DFT results

- La4Pt4Sb3As (Imm2): HSE06 (remark: doubtful: the cell and its end members may not have kept one structure) ΔH_mix relative to LaPtAs (P63/mmc) and LaPtSb (P63/mmc) 9.268 meV/atom